LDA (VWN) predicts that InBi (P4/nmm) has a density of states within about 0.2 eV of the Fermi level of 0.276 states/eV per atom.
hybrid DFT (HSE06) gives KCuS (Pnma) a bulk modulus of 17 GPa.
DFT (r2SCAN) predicts that Y6C3Se2S (C2/m) (+1% biaxial strain in the (001) plane) has an energy relative to the unstrained cell of 2.811 meV/atom and a mean in-plane stress, positive in tension of 2.248 GPa.
DFT (PBEsol) gives ZrGeO4 (Cmmm) a hole mass (harmonic mean over directions) of 1.701 m_e, a shear modulus (Hill average) of 109.7 GPa, a Young's modulus (Hill average) of 282.7 GPa, a Poisson's ratio (Hill average) of 0.289 and a longitudinal speed of sound in a polycrystal of 8.066 km/s.
SevenNet-l3i5+D3(BJ) (machine-learned potential) predicts that Na2TeF6 (P-31m) has a lowest optical phonon at the zone centre (negative if imaginary) of -30.12 cm⁻¹.
DFT (PBEsol) predicts that ScMoSnN (P-6m2) (remark: without LO-TO splitting) has a highest zone-center phonon frequency of 594 cm-1.
DFT (PBEsol) gives Na3BiS4 (I-43m) a formation energy of -0.6 eV/atom.
SCAN predicts that CdZn5S4Te2 (P3m1) has a mean electron effective mass of 0.15 m_e.